Computed values

Task: estimate the PBEsol result for strontium palladium fluoride (SrPdF6) (Fm-3m) (under biaxial strain of +2% in the (001) plane).
Answer: low-frequency dielectric constant 5.1